DFT results

Crystal; System; Theory; Remark; Segregation energy from the film's middle (negative if favorable) [eV per Al]
freestanding HfO₂ membrane with (101) faces and 6 cation layers, derived from the tetragonal P42/nmc polymorph; indexed on a 3.6 × 3.6 × 5.2 Å cell, 1×2 cell, bare, doped with 2 Al for Hf and 1 O vacancy per 89 Å² cell, dopants in the outermost cation layer; one-shot HSE06 on r²SCAN+rVV10 orbitals and geometries; "the same calculation in r2SCAN+rVV10 missed its lab check; the doped film is only metastable with the dopants in the middle"; -0.683